CoAsO₄ [Imma], Sn substituting for As, 1 in 4 by r2SCAN → cell length a 5.808 angstrom, lattice constant b 5.594 angstrom, lattice parameter c 8.049 angstrom, average distance from the dopant site to its 6 nearest neighbors 2.074 angstrom, ΔV/V (per-atom volumes) 4.567 %
Rb2NaMnO4 [P21/m], Re substituting for Mn, 1 in 4 by r2SCAN → cell length a 5.985 angstrom, lattice constant b 5.945 angstrom, lattice parameter c 7.951 angstrom, average distance from the dopant site to its 4 nearest neighbors 1.813 angstrom, ΔV/V (per-atom volumes) 2.083 %
Hf₆C₃N₂O [P-1] by r2SCAN → cell length a 3.238 angstrom, lattice constant b 6.504 angstrom, lattice parameter c 7.269 angstrom
Mg₂Rh [P-62m], Li substituting for Mg (12-fold site), 1 in 18 by r2SCAN → cell length a 7.439 angstrom, lattice parameter c 3.118 angstrom, average distance from the dopant site to its 12 nearest neighbors 2.859 angstrom, ΔV/V (per-atom volumes) -1.075 %
SrNi₅P₂ [Immm] by r2SCAN → cell length a 3.680 angstrom, lattice constant b 6.444 angstrom, lattice parameter c 9.169 angstrom, theoretical density 6.767 g/cm^3, ⟨dNN⟩ 2.302 angstrom, minimum nearest-neighbour distance 2.164 angstrom
CsKMgPb [Pm] by r2SCAN → cell length a 7.397 angstrom, lattice constant b 6.793 angstrom, lattice parameter c 7.399 angstrom
In₂GaP₃ [Pmm2] by r2SCAN → cell length a 4.059 angstrom, lattice constant b 12.20 angstrom, lattice parameter c 5.762 angstrom
CuIrS₂ [P2₁/m], Ti substituting for Ir, 1 in 8 by r2SCAN → cell length a 6.126 angstrom, lattice constant b 3.587 angstrom, lattice parameter c 7.018 angstrom, average distance from the dopant site to its 6 nearest neighbors 2.510 angstrom, ΔV/V (per-atom volumes) -0.225 %
palmierite-type Ba₃Nb₂O₈, Sc substituting for Nb, 1 in 4 by r2SCAN → cell length a 6.014 angstrom, lattice parameter c 21.71 angstrom, average distance from the dopant site to its 4 nearest neighbors 1.969 angstrom, ΔV/V (per-atom volumes) 0.041 %
ZnSiO₃ [Ibam], Pb substituting for Zn, 1 in 8 by PBEsol → cell length a 9.289 angstrom, lattice constant b 10.99 angstrom, lattice parameter c 5.514 angstrom, average distance from the dopant site to its 4 nearest neighbors 2.355 angstrom, ΔV/V (per-atom volumes) 0.490 %
MoCu5 [R-3c] by r2SCAN → cell length a 4.472 angstrom, lattice parameter c 25.58 angstrom
L12 Fe₃Ge, Ag substituting for Ge, 12.5% Ag by PBEsol → cell length a 3.602 angstrom, average distance from the dopant site to its 12 nearest neighbors 2.582 angstrom, ΔV/V (per-atom volumes) 1.621 %
MgP2 [P43212], Ca substituting for Mg, 1 in 16 by r2SCAN → cell length a 5.324 angstrom, lattice parameter c 19.70 angstrom, average distance from the dopant site to its 4 nearest neighbors 2.784 angstrom, ΔV/V (per-atom volumes) 0.850 %
Pb₂CdSeTe₂ [P3m1] by r2SCAN → cell length a 4.425 angstrom, lattice parameter c 10.84 angstrom
AgTeF₆ [P-31c], Se substituting for Te, 1 in 4 by PBEsol → cell length a 5.656 angstrom, lattice parameter c 10.35 angstrom, average distance from the dopant site to its 6 nearest neighbors 1.888 angstrom, ΔV/V (per-atom volumes) -3.744 %
SrCaNiZn [R3m] by r2SCAN → cell length a 4.189 angstrom, lattice parameter c 22.85 angstrom, theoretical density 3.612 g/cm^3, ⟨dNN⟩ 2.768 angstrom, minimum nearest-neighbour distance 2.419 angstrom